First-principles data

A neutral S vacancy (site 1 of 4) in MoSTe (P3m1) (36-atom cell) was studied in hybrid DFT (HSE06), where its calculated largest eigenvalue gap in the neighborhood of the Fermi level equals 0.271 eV and its calculated ε(lowest unoccupied) − ε(highest occupied) equals 0.271 eV.